Computed values

Task: estimate the HSE06+rVV10 on r2SCAN+rVV10 geometries result for single Pb atom on freestanding 1T-PtSe2 monolayer with one Se vacancy in the top Se layer (remark: the same calculation in r2SCAN+rVV10 missed its lab check; may not be converged).
Answer: binding energy (at its deepest site, against the free atom, positive if bound) 4.08 eV, energy relative to the free atom (at the transition state for passing through) -1.07 eV, energy relative to an adatom on the pristine sheet (at its deepest site) -2.53 eV and energy relative to an adatom on the pristine sheet (at the transition state for passing through) 0.49 eV

Q: What does GGA-PBEsol give for diffusion of the interstitial H along the coincidence interface of C54 TiSi2(001) with Ru(0001) (matched at 1:3 surface cells, rotated by 29.9°, Ru strained by 2% and 1.4%, with a the shortest axis and c the longest) (remark: the same calculation in r2SCAN missed its lab check; an idealized interface; the defect probably lies lower away from the interface)?
A: The migration barrier (along [110]) is 0.46 eV, the migration barrier (in the plane, perpendicular to [110]) is 0.46 eV, the migration barrier in the easiest direction minus the bulk's is 0.02 eV and the migration barrier in the easiest direction minus the bulk's, plus the segregation energy is -0.08 eV.

Q: What does transition-state theory on r2SCAN+rVV10 with RPBE's prefactor give for a single Co adatom at a close-packed step of fcc Co(100) (remark: this method missed its lab check on barriers; the prefactor is assumed, and may be tenfold off)?
A: The rate per path of descending the step by exchange (25 °C) is 1.2 s⁻¹, the rate per path of descending the step by exchange (100 °C) is 390 s⁻¹, the rate per path of descending the step by exchange (250 °C) is 280000 s⁻¹ and the rate per path of descending the step by exchange (400 °C) is 1.1e+07 s⁻¹.

Q: What does HSE06 on r2SCAN geometries give for a Ga atom (neighbours O at 1.83, 1.88 and 1.90 Å; H at 1.56 Å; nearest metal Zn at 3.03 Å; 1.56 Å from the defect) at interstitial H (charge -1; as H on metal; nearest metals Ga at 1.6 Å, Zn at 2.1 Å, Ga at 2.9 Å, Zn at 3.0 Å and Zn at 3.3 Å) in amorphous gallium-zinc oxide (1:1 Ga:Zn) (remark: such values missed their lab check; a learned potential made the glass; usually not the lowest form at this charge)?
A: The quadrupole coupling C_Q of ⁷¹Ga is -21.2 MHz and the field-gradient asymmetry η is 0.40.

Task: estimate the HSE06 (partly with r2SCAN force constants) + T-matrix and Boltzmann transport result for the point defect S_Si in Si-I (charge-neutral) (remark: the same calculation in r2SCAN missed its lab check; rough, as its electronic state depends on the k-points; the force constants are rough).
Answer: threshold defect concentration (lowering the lattice thermal conductivity at 300 K by 10%) 2.1e+18 cm⁻³ and threshold defect concentration (lowering the lattice thermal conductivity at 300 K by 50%) 4e+19 cm⁻³

Task: estimate the HSE result for the As_N–N_i pair in wurtzite GaN (P6_3mc, No. 186) (total magnetic moment 0 μB for q = +3 and 1 μB for q = +2) (remark: it has rearranged away from the named sites; one charge is never the lowest (negative U)).
Answer: mass-weighted displacement ΔQ between the charge states (+3/+2) 12.68 amu^½ Å and largest displacement of an atom between the charge states (+3/+2) 0.97 Å

Task: estimate the PBE0-D3(BJ)/SMD//B3LYP-D4 result for HF-driven Si-O bond rupture in SiF-O at a corner of the triangular prism Si6O9, along the edge between its two triangles, with H on the other corners, in water (cluster model of SiO2) (3 extra explicit H2O, [etchant] = 1 M, associative pathway) (remark: this method missed its lab check).
Answer: Gibbs energy of the fourth transition state relative to the separated reactants (Si-O breaks, 25 °C) 47.8 kJ/mol and Gibbs energy of the product complex relative to the separated reactants (25 °C) 24.5 kJ/mol

Task: estimate the RPBE ΔSCF on r2SCAN+rVV10 geometries result for an O atom (bonded to H and O, and to W of the surface) of intact adsorbed H2O2 on clean W(110) surface (adsorbed at a surface density of 0.88 × 10¹⁴ per cm²) (remark: not checked against measurements; at best metastable, as a reacted form is lower).
Answer: core-level O 1s binding-energy shift (relative to O bonded to H and O in gaseous H2O2, after adding the adsorbate-free surface's work function) -3.14 eV

Q: What does ωB97X-D3(BJ) give for MoH3Cl + H2 → MoH4 + HCl (gas-phase protonolysis)?
A: The activation entropy at 298 K and 1 bar (from separated reactants, triplet path) is -85.4 J/(mol K) and the zero-point contribution to the activation enthalpy (from separated reactants, triplet path) is 7.1 kJ/mol.

Q: What does optB86b-vdW give for a 6-layer stack of BN in Ab Bc Ab Ca Bc Ca stacking (site order: bottom to top, uppercase = anion) (remark: not checked against measurements)?
A: The calculated band gap is 4.03 eV.

Task: estimate the GGA-PBEsol result for an isolated W adatom on C11b-phase WSi2(001) with Si surface termination (unreconstructed surface, lowest-energy termination) (remark: the same calculation in r2SCAN missed its lab check on pure metals' adatoms; its lowest form is W on Si's site plus Si adatom; a lower path may exist; this ideal face wouldn't be stable in equilibrium).
Answer: migration barrier 1.45 eV, migration barrier counted from the lowest metastable state on its path 1.12 eV and saddle-point energy relative to the unreconstructed defect 0.18 eV

Q: What does r²SCAN give for the N_O–Va_Zn pair in wurtzite ZnO (P6_3mc, No. 186) (total magnetic moment 1 μB for q = +2 and 2 μB for q = +1) (remark: one charge is never the lowest (negative U); the same atoms are lower as another defect; it has rearranged away from the named sites; from an extrapolated curve; such values missed their lab check)?
A: The relaxation energy (charge +2, from the geometry of charge +1) is 1.45 eV and the relaxation energy (charge +1, from the geometry of charge +2) is 2.71 eV.